formula; case; theory; remark; ΔE of dissociation at 0 K [eV]
gas-phase dissociation TiCpH2⁺ (rearranged) → TiH2⁺ (rearranged) + Cp; -; ωB97M-V//ωB97X-D3(BJ); "not checked against measurements; unsure, as CCSD(T) disagrees"; 4.58
the gas-phase dissociation SiMe2(OSiMe3)2⁺ → SiMe2(OSiMe3)⁺ + OSiMe3; parent molecule: octamethyltrisiloxane; ωB97M-V//ωB97X-D3(BJ); not checked against measurements; 2.81